First-principles data

Calculations on a sheet of WTe2 in Pmn21 (2 layers) with DFT (LDA) yield a density of states within about 0.2 eV of the Fermi level of 0.188 states/eV per atom.